{"formula": "GdSi on Si(110), with segregated Au", "xc": "DFT-r2SCAN", "specific interfacial energy [J m-2]": 0.69}
{"formula": "ZrGe/GaSb (110) Schottky junction", "xc": "DFT-r2SCAN", "specific interfacial energy [J m-2]": 0.84}
{"formula": "Zr2Rh on Ge(111)", "xc": "DFT-r2SCAN", "specific interfacial energy [J m-2]": -0.49}
{"formula": "Li/Cd2SeTe (110) Schottky junction", "xc": "DFT-r2SCAN", "specific interfacial energy [J m-2]": -3.94}
{"formula": "Ni3B/InP (001) Schottky junction", "xc": "DFT-r2SCAN", "specific interfacial energy [J m-2]": 0.60}
{"formula": "K on AlP(001)", "xc": "DFT-r2SCAN", "specific interfacial energy [J m-2]": 0.33}
{"formula": "TaB2/InGaP2 (001) Schottky junction", "xc": "DFT-r2SCAN", "specific interfacial energy [J m-2]": 0.93}
{"formula": "Hf2Ni/SiGe (001) Schottky junction", "xc": "DFT-r2SCAN", "specific interfacial energy [J m-2]": -0.65}
{"formula": "VPd3/Ge (001) Schottky junction", "xc": "DFT-r2SCAN", "specific interfacial energy [J m-2]": -0.20}
{"formula": "Hf5Ga3/O-terminated diamond (111) Schottky junction", "xc": "DFT-r2SCAN", "specific interfacial energy [J m-2]": -5.80}
{"formula": "Pd2Ga/Ge (111) Schottky junction", "xc": "DFT-r2SCAN", "specific interfacial energy [J m-2]": 0.68}
{"formula": "MoSi2/AlSb (110) Schottky junction", "xc": "DFT-r2SCAN", "specific interfacial energy [J m-2]": 1.51}
{"formula": "Au/O-terminated diamond (001) Schottky junction", "xc": "DFT-r2SCAN", "specific interfacial energy [J m-2]": -0.62}
{"formula": "YRh on CdZnTe2(001)", "xc": "DFT-r2SCAN", "specific interfacial energy [J m-2]": -0.21}
{"formula": "TaPt3/InGaAs2 (110) Schottky junction", "xc": "DFT-r2SCAN", "specific interfacial energy [J m-2]": 0.86}
{"formula": "TiZn3 on GaN(10-10)", "xc": "DFT-r2SCAN", "specific interfacial energy [J m-2]": 1.14}